compound  space group  case  theory  mean radial displacement of the defect's first coordination shell (positive outward) [angstrom]  maximum host-atom displacement [angstrom]
In6N5As  #8  neutral antisite As on the N sublattice (site 2 of 3), 36-atom cell  r2SCAN meta-GGA  0.323  0.389
Mo3TaSe7Te  #156  neutral missing Se atom (site 2 of 7), 36-atom cell  r²SCAN+rVV10  0.270  0.534
Zn2CdO3  #4  neutral missing Zn atom (site 1 of 2), 24-atom cell  r2SCAN meta-GGA  0.178  0.208
InPd7Sb2  #139  neutral missing Pd atom (8-fold site), 30-atom cell  r2SCAN meta-GGA  -0.026  0.051
Nb15Ti  #221  neutral missing Nb atom (site 2 of 4), 32-atom cell  r2SCAN meta-GGA  -0.161  0.161
BiSr4Br5  #12  neutral missing Br atom (site 3 of 3), 30-atom cell  r2SCAN meta-GGA  -0.038  0.081
Al2Au4ScMg  #166  neutral antisite Au on the Al sublattice, 32-atom cell  r2SCAN meta-GGA  0.038  0.218
Pb6SSe2Te3  #156  neutral antisite Se on the Te sublattice (site 1 of 3), 36-atom cell  r2SCAN meta-GGA  -0.101  0.155
ordered GeSe0.75Te0.25  #6  neutral missing Se atom (site 1 of 3), 32-atom cell  r²SCAN+rVV10  -0.454  0.504
ordered Ga0.75Al0.25P0.5Sb0.5  #38  neutral missing Ga atom (site 1 of 2), 32-atom cell  r2SCAN meta-GGA  -0.241  0.504
Cu3Ag2Co3  #8  neutral missing Cu atom (next to 3 Ag, 5 Co and 4 Cu), 24-atom cell  r2SCAN meta-GGA  -0.032  0.095
Zn5CdS6  #8  neutral missing S atom (site 2 of 6), 24-atom cell  r2SCAN meta-GGA  -0.154  0.802